When η-AuSn₄ (Ccce) ((010) plane strained biaxially by -0.8%) is calculated with DFT (LDA), the density of states N(E) averaged over approximately E_F ± 0.2 eV is 0.446 states/eV per atom.